First-principles data

Pca2_1 Hf0.5Zr0.5O2 (111) slab in vacuum (6 cation layers), polar axis c, Hf and Zr in alternate planes, with 1 × (OH⁻ added on the positive face and H⁺ added on the negative face), doped with 1 Ti for Hf per 45 Å² cell, dopants in the middle layers by r2SCAN+rVV10 (remark: not checked against measurements) -> dopant solution energy (rutile TiO2 consumed, monoclinic HfO2 formed) 0.393 eV per Ti